DFT results

compound; case; method; remark; smallest bond length d(W–W) [Å]; W-W bond length (max) [Å]; tungsten–silicon bond distance to the adsorbate [Å]
bare (110)-oriented tungsten surface; "surface W atom (bonded to 10 W, and to Si of the adsorbate; level with the adsorbate-free surface's top heavy atom) beside reacted SiMe2(NMe2)2 (split into C5H15N2Si (on W) and CH3 (on W)), surface coverage 0.88 nm⁻²"; r²SCAN+rVV10; other products may be lower; 2.70; 3.17; 2.55